At the PET-OMAD-S (machine-learned potential) level, InGa₃PBi₃ (P3m1, #156) (remark: without LO-TO splitting) shows a highest-frequency Γ mode without LO–TO splitting of 290 cm-1.
According to DFT (PBEsol), K3Mg2F7 (I4/mmm) (remark: without LO-TO splitting) has a highest-frequency Γ mode without LO–TO splitting of 478 cm-1.
According to r²SCAN+D3(BJ), CaZrO₃ (R3̄, #148) (remark: without LO-TO splitting) has a highest-frequency Γ mode without LO–TO splitting of 659 cm-1.
According to hybrid DFT (HSE06), ScIn₃Ga₂N₆ (P3m1, #156) (remark: without LO-TO splitting) has a highest-frequency Γ mode without LO–TO splitting of 707 cm-1.
According to HSEsol, AuCu₄Sb (F4̄3m, #216) (remark: without LO-TO splitting) has a highest-frequency Γ mode without LO–TO splitting of 305 cm-1.
According to hybrid DFT (HSE06), Ca₄Ag (I4/m, #87) (remark: without LO-TO splitting) has a highest-frequency Γ mode without LO–TO splitting of 166 cm-1.
According to DFT (r2SCAN), ScO₂ (P1̄, #2) (+2% uniaxial strain along [001]) (remark: without LO-TO splitting) has a highest-frequency Γ mode without LO–TO splitting of 1070 cm-1.
According to DFT (PBEsol), Ga3AlBP5 (R3m) (remark: without LO-TO splitting) has a highest-frequency Γ mode without LO–TO splitting of 703 cm-1.
At the PET-OMat-S (machine-learned potential) level, D03 Fe₃Ga (at 2 GPa) (remark: without LO-TO splitting) shows a highest-frequency Γ mode without LO–TO splitting of 275 cm-1.
At the DFT (r2SCAN) level, V₂WMo (Fm3̄m, #225) (at 3 GPa) (remark: without LO-TO splitting) shows a highest-frequency Γ mode without LO–TO splitting of 299 cm-1.
At the N12 level, RbNaZnO₂ (I4mm, #107) (remark: without LO-TO splitting) shows a highest-frequency Γ mode without LO–TO splitting of 752 cm-1.
According to MACE-MPA-0 (machine-learned potential), ZrNbMo (I4mm, #107) (remark: without LO-TO splitting) has a highest-frequency Γ mode without LO–TO splitting of 201 cm-1.
At the PET-OMat-S (machine-learned potential) level, K₂CrOCl₅ (Cm, #8) (remark: without LO-TO splitting) shows a highest-frequency Γ mode without LO–TO splitting of 806 cm-1.
At the hybrid DFT (HSE06) level, Zn₂SnSiAs₄ (I4̄2m, #121) (at 1.5 GPa) (remark: without LO-TO splitting) shows a highest-frequency Γ mode without LO–TO splitting of 426 cm-1.
According to r²SCAN+D3(BJ), ScIn₃Se₆ (R3m, #160) (remark: without LO-TO splitting) has a highest-frequency Γ mode without LO–TO splitting of 279 cm-1.
At the DFT (r2SCAN) level, Rb2SrMgSb2 (P-4m2) (remark: without LO-TO splitting) shows a highest-frequency Γ mode without LO–TO splitting of 188 cm-1.
According to DFT (r2SCAN), stannite-type Cu₂HgSnS₄ (-0.8% uniaxial strain along [100]) (remark: without LO-TO splitting) has a highest-frequency Γ mode without LO–TO splitting of 344 cm-1.
According to DFT (PBEsol), Mg₃ZnO₄ (Pmm2, #25) (remark: without LO-TO splitting) has a highest-frequency Γ mode without LO–TO splitting of 549 cm-1.
According to PET-OMAD-S (machine-learned potential), NaTlCu₂Te₂ (P3̄m1, #164) (remark: without LO-TO splitting) has a highest-frequency Γ mode without LO–TO splitting of 197 cm-1.
According to DFT-LDA, HgSn (Pm3̄m, #221) (remark: without LO-TO splitting) has a highest-frequency Γ mode without LO–TO splitting of 76 cm-1.
At the DFT (PBEsol) level, BaPb₂N₂ (P3̄m1, #164) (on the lattice of BaCd2N2) (remark: without LO-TO splitting) shows a highest-frequency Γ mode without LO–TO splitting of 444 cm-1.
At the DFT (r2SCAN) level, YbCu2Si2 (I4/mmm) (remark: without LO-TO splitting) shows a highest-frequency Γ mode without LO–TO splitting of 443 cm-1.
According to EAM (force field), FePt₂Ni (P4/mmm, #123) (-0.5% biaxial strain in the (001) plane) (remark: without LO-TO splitting) has a highest-frequency Γ mode without LO–TO splitting of 240 cm-1.
According to DFT-LDA, KAgSnCl₆ (P312, #149) (remark: without LO-TO splitting) has a highest-frequency Γ mode without LO–TO splitting of 289 cm-1.